Simulation summary

Bi6O3GeS5 [Cmme], mid pair
functional: rVV10
remark: doubtful: the cells may differ in a second way, such as a distortion that only some of them made, so their differences needn't come from the stated change
pair interaction energy (negative = attractive): -0.184 eV